[r²SCAN+rVV10] originally bare (1-102) face of alpha-Al2O3 with 0.8 oxygen atoms removed per square nanometer and 2 Br put in place of each, 1.22 nm² slab cell: mean Bader charge before modification of surface Al bonded to 1 Br of the added atoms = 2.58 e, ⟨q_Bader⟩ after modification, surface Al coordinated by 1 added Br = 2.56 e, mean interatomic distance, prior to modification, along the Al–O back bonds that stay intact, for surface Al binding 1 added Br = 1.880 Å, mean bond distance from surface Al carrying 1 added Br to its back-bonded O neighbours, intact bonds, after modification = 1.911 Å
[r²SCAN+rVV10] Si0.5Ge0.5(100)-(2×1), with one H on each dimer atom, after adsorbing 13.1 O per nm², 1.23 nm² cell (remark: a rebuilt layer, which a real surface needn't reach; one random arrangement of the alloy): mean Bader charge before modification of surface Ge bonded to 1 O of the added atoms = 0.11 e
[r²SCAN+rVV10] I adsorbed on clean InP(110), coverage 8.2 nm⁻², 1.47 nm² slab cell (remark: a rebuilt layer, which a real surface needn't reach): mean Bader charge before modification of surface In bonded to 1 I of the added atoms = 0.90 e, ⟨q_Bader⟩ after modification, surface In coordinated by 1 added I = 1.01 e, mean interatomic distance, prior to modification, along the In–P back bonds that stay intact, for surface In binding 1 added I = 2.538 Å, mean bond distance from surface In carrying 1 added I to its back-bonded P neighbours, intact bonds, after modification = 2.557 Å
[r²SCAN+rVV10] F-for-OH exchanged GaN(10-10) at 4.1 per nm², with one OH on each top Ga and one H on each top N before the exchange, 0.99 nm² slab cell: mean Bader charge before modification of surface Ga bonded to 1 F of the added atoms = 1.75 e, ⟨q_Bader⟩ after modification, surface Ga coordinated by 1 added F = 1.80 e, mean interatomic distance, prior to modification, along the Ga–N back bonds that stay intact, for surface Ga binding 1 added F = 1.946 Å, mean bond distance from surface Ga carrying 1 added F to its back-bonded N neighbours, intact bonds, after modification = 1.937 Å
[r²SCAN+rVV10] initially unpassivated silver (111) surface with oxygen adsorbed to an areal density of 20.8 atoms/nm², 0.86 nm² slab cell (remark: a rebuilt layer, which a real surface needn't reach; the slab may be too thin): mean Bader charge before modification of surface Ag bonded to 2 O of the added atoms = 0.01 e, ⟨q_Bader⟩ after modification, surface Ag coordinated by 2 added O = 0.44 e, mean Ag–Ag back-bond length before modification, for back bonds that stay intact, surface Ag bonded to 2 of the added O = 2.880 Å, average length of the unbroken Ag–Ag back bonds after surface modification, for surface Ag atoms with 2 added O attached = 3.074 Å
[r²SCAN+rVV10] initially unpassivated rhodium (111) surface with iodine adsorbed to an areal density of 12.1 atoms/nm², 0.75 nm² slab cell (remark: a rebuilt layer, which a real surface needn't reach; r2SCAN+rVV10's magnetism here may be an artefact): mean Bader charge of lifted surface Rh bonded to 6 I from the added atoms, before modification = -0.05 e, average Bader charge after modification on lifted surface Rh bonded to 6 added I = 0.25 e
[r²SCAN+rVV10] Br-substituted rutile GeO2(110) (initially bare, 0.9 O/nm² replaced, 2 Br per O), 1.07 nm² slab cell (remark: sensitive to the slab's thickness): mean Bader charge before modification of surface Ge bonded to 1 Br of the added atoms = 2.54 e, ⟨q_Bader⟩ after modification, surface Ge coordinated by 1 added Br = 2.42 e, mean interatomic distance, prior to modification, along the Ge–O back bonds that stay intact, for surface Ge binding 1 added Br = 1.907 Å, mean bond distance from surface Ge carrying 1 added Br to its back-bonded O neighbours, intact bonds, after modification = 1.909 Å
[r²SCAN+rVV10] rearranged clean β-Ga2O3(010) + 15.3 adsorbed HCl per nm², 1.37 nm² slab cell (remark: a rebuilt layer, which a real surface needn't reach): mean Bader charge before modification of surface Ga bonded to 1 Cl of the added atoms = 1.97 e, mean interatomic distance, prior to modification, along the Ga–O back bonds that stay intact, for surface Ga binding 1 added Cl = 1.922 Å
[r²SCAN+rVV10] restructured C54 TiSi2(001) with 3.8 Br nm⁻² adsorbed on the initially bare surface, 1.57 nm² slab cell (remark: a rebuilt layer, which a real surface needn't reach): mean Bader charge before modification of surface Ti bonded to 1 Br of the added atoms = 1.26 e, ⟨q_Bader⟩ after modification, surface Ti coordinated by 1 added Br = 1.36 e, mean bond length before surface modification of the Ti–Si and Ti–Ti backbonds that stay unbroken (surface Ti that binds 1 of the added Br atoms) = 2.636 Å, average length of intact back bonds to Si and Ti after modification, for surface Ti bonded to 1 added Br = 2.706 Å
[r²SCAN+rVV10] Cl-substituted SrO-terminated tetragonal SrTiO3(001), initially bare, with 2.5 O per nm² each swapped for 2 Cl, 1.21 nm² slab cell (remark: a rebuilt layer, which a real surface needn't reach): mean Bader charge of lifted surface Sr bonded to 4 Cl from the added atoms, before modification = 1.61 e, average Bader charge after modification on lifted surface Sr bonded to 4 added Cl = 1.64 e, average pre-modification Sr–O bond distance over the unbroken backbonds of lifted surface Sr coordinated to 4 added Cl = 2.759 Å, avg. Sr–O backbond length, post-modification (intact bonds only, raised surface Sr with 4 added Cl attached) = 2.449 Å
[r²SCAN+rVV10] Ge(111):H (one H atop each top-layer Ge atom) at an added H coverage of 9.6 per nm², 1.25 nm² slab cell (remark: a rebuilt layer, which a real surface needn't reach): mean Bader charge of lifted surface Ge bonded to 2 H from the added atoms, before modification = 0.16 e, average Bader charge after modification on lifted surface Ge bonded to 2 added H = 0.80 e, average length of the intact Ge–Ge back bonds before surface modification, for a lifted surface Ge that binds 2 added H = 2.438 Å, mean interatomic distance r(Ge–Ge) in the intact back bonds once the surface is modified, for a lifted surface Ge with 2 added H attached = 2.410 Å
[r²SCAN+rVV10] HCl/GaAs(110) (4.4 molecules nm⁻² adsorbed on the clean surface), 1.35 nm² slab cell: mean Bader charge before modification of surface Ga bonded to 1 Cl of the added atoms = 0.68 e, ⟨q_Bader⟩ after modification, surface Ga coordinated by 1 added Cl = 1.04 e, mean interatomic distance, prior to modification, along the Ga–As back bonds that stay intact, for surface Ga binding 1 added Cl = 2.416 Å, mean bond distance from surface Ga carrying 1 added Cl to its back-bonded As neighbours, intact bonds, after modification = 2.437 Å